Calculations on the (110) face of CuNi₂Co [Pmm2] (film thickness 8.0 Å) with WC yield a magnetization M of 0.73 μB per atom.